DFT results

Q: What does PBEsol on HSE06 geometries give for the Ag–Al complex (Ag_Zn–Al_Zn) in wurtzite zinc oxide (space group P6_3mc) (charge state +1, total spin 1/2, approximate point group C1)?
A: The integrated spin density summed over all Ag sites is 0.31 electrons, the integrated spin density summed over all Al sites is 0.00 electrons, the integrated spin density summed over all O sites is 0.59 electrons and the integrated spin density summed over all Zn sites is 0.09 electrons.